Simulation summary

CaIrNiSi2 [#119] by LDA => density of states within about 0.2 eV of the Fermi level 0.536 states/eV per atom
ordered Hf0.5Ti0.5N [#51] by GGA-PBEsol => density of states within about 0.2 eV of the Fermi level 0.327 states/eV per atom, shear modulus (Hill average) 157.6 GPa, Young's modulus (Hill average) 398.2 GPa, Poisson's ratio (Hill average) 0.263, longitudinal speed of sound in a polycrystal 6.971 km/s, transverse speed of sound in a polycrystal 3.951 km/s
Mo2Ru4CuAl [#166] by r²SCAN => density of states within about 0.2 eV of the Fermi level 0.227 states/eV per atom
Pd2NiSn4 [#166] by HSE12s+SOC => density of states within about 0.2 eV of the Fermi level 0.298 states/eV per atom
YTi2N3 [I4/mmm], on the lattice of YZr2N3 by r²SCAN => density of states within about 0.2 eV of the Fermi level 0.445 states/eV per atom
BaSrZnAl [#160] by GGA-PBEsol => density of states within about 0.2 eV of the Fermi level 1.132 states/eV per atom, mean Fermi velocity 2.295 10⁵ m/s, shear modulus (Hill average) 8.59 GPa, Young's modulus (Hill average) 21.99 GPa, elastic constant C11 38.36 GPa, elastic constant C12 4.68 GPa
kotulskite (PdTe) [#194], uniaxial strain ε = +2.4% along [1-100] by HSE12 => density of states within about 0.2 eV of the Fermi level 0.344 states/eV per atom, energy relative to the unstrained cell 0.220 meV/atom, uniaxial stress, positive in tension 0.484 GPa
AuGeAs2 [#12], under biaxial strain of +1.5% in the (010) plane by LDA => density of states within about 0.2 eV of the Fermi level 0.358 states/eV per atom, mean Fermi velocity 8.867 10⁵ m/s